Computed values

Formula & Space group & System & Functional & Remark & Surface energy γ [J/m2] \\
\hline
monoclinic In2B2PAs3 & Cm & (010) facet, film thickness 7.5 Å & PET-OMat-S (machine-learned potential) & - & 0.2 \\
trigonal In6N3PAs2 & P31m & (10-10) facet, film thickness 5.8 Å & LDA & doubtful: it includes the strain energy of another functional's geometry & 0.6 \\
tetragonal CuInSn & P4/nmm & (100) facet, film thickness 4.5 Å & N12 & - & 0.6 \\
tetragonal Zr4FeAg & P4/mcc & (101) facet, film thickness 8.4 Å & r2SCAN & - & 1.7 \\
Cs2InCrI6 & Fm-3m & (110) surface, 8.3 Å film & PET-OMat-S (machine-learned potential) & not the ground state & 0.1 \\
tetragonal Ni5Ga4Al & P4/mmm & (110) facet, film thickness 8.2 Å & HSEsol & doubtful: it includes the strain energy of another functional's geometry & 1.6 \\
BaSr & P-3m1 & (10-10) surface, 3.7 Å film & r2SCAN+SOC & - & 0.4 \\
monoclinic CoSe2 & C2/m & (100) facet, film thickness 8.8 Å & r2SCAN & - & 0.6 \\
Nb3Ge2 & P4/mbm & (100) surface, 10.2 Å film & r2SCAN & - & 2.2 \\
orthorhombic BaCu2P4 & Fddd & (010) facet, film thickness 10.0 Å & r2SCAN & - & 0.8 \\
monoclinic BaCuSn & C2/m & (010) facet, film thickness 8.7 Å & optB86b-vdW & doubtful: it includes the strain energy of another functional's geometry & 0.9 \\
tetragonal LaAg2Al2 & I4/mmm & (100) facet, film thickness 4.5 Å & SOGGA & doubtful: it includes the strain energy of another functional's geometry & 1.3 \\
rhombohedral Sc4AgCu2Ga & R-3m & (10-10) facet, film thickness 5.4 Å & PET-MAD-S 1.6 (machine-learned potential) & - & 1.5 \\
tetragonal Nb3Au & P4/mmm & (110) facet, film thickness 11.9 Å & PBEsol & - & 2.1 \\
monoclinic LaRuSi2 & P2_1/m & (010) facet, film thickness 10.2 Å & r2SCAN+SOC & doubtful: it includes the strain energy of another functional's geometry & 1.5 \\
orthorhombic VTiSi4 & F222 & (110) facet, film thickness 6.0 Å & r2SCAN & doubtful: it includes the strain energy of another functional's geometry & 2.4 \\
orthorhombic MgZnS2 & Pnma & (001) facet, film thickness 20.6 Å & HSE06 & - & 0.5 \\
LaPdIn2 & Cmcm & (001) surface, 14.9 Å film & HSE06 & doubtful: it includes the strain energy of another functional's geometry & 1.1 \\
monoclinic La2ZnSi & P2_1/m & (010) facet, film thickness 4.1 Å & vdW-DF3-opt1 & doubtful: it includes the strain energy of another functional's geometry & 1.1 \\
orthorhombic WCr & Imma & (001) facet, film thickness 4.3 Å & r2SCAN & - & 3.3 \\
CoPSe & Pbca & (001) surface, 16.6 Å film & PBEsol & - & 0.8 \\
tetragonal V3Mo2Rh & P4/mmm & (110) facet, film thickness 4.3 Å & WC & doubtful: it includes the strain energy of another functional's geometry & 2.7 \\
tetragonal TaPt & P4/mmm & (101) facet, film thickness 18.4 Å & LDA (VWN) & doubtful: it includes the strain energy of another functional's geometry & 2.6 \\
hexagonal Pd6Ge2Sb & P-62m & (10-10) facet, film thickness 6.2 Å & r2SCAN+SOC & doubtful: it includes the strain energy of another functional's geometry & 1.4 \\
tetragonal Ta5W4Pd & P4/mmm & (110) facet, film thickness 9.1 Å & HSE06 & doubtful: it includes the strain energy of another functional's geometry & 2.9 \\
tetragonal Y2Sc2Ge2N & I4/mmm & (100) facet, film thickness 8.5 Å & HSE06 & doubtful: it includes the strain energy of another functional's geometry & 1.5 \\
tetragonal CrRu5Al4 & P4/mmm & (110) facet, film thickness 8.4 Å & PBEsol & - & 2.6 \\
orthorhombic WRh2 & Pnma & (010) facet, film thickness 6.5 Å & r2SCAN & - & 2.8 \\
MgCdZnSe3 & Imm2 & (010) surface, 4.2 Å film & PBEsol+D3 & doubtful: it includes the strain energy of another functional's geometry & 0.6 \\
trigonal Mg3Y2Au4 & P-3m1 & (10-10) facet, film thickness 4.1 Å & r2SCAN & - & 1.1 \\
La2PdGe2 & C2/m & (010) surface, 6.6 Å film & r2SCAN & - & 1.3 \\
trigonal CdZn2Se2Te & P3m1 & (11-20) facet, film thickness 6.3 Å & r2SCAN+rVV10 & - & 0.5 \\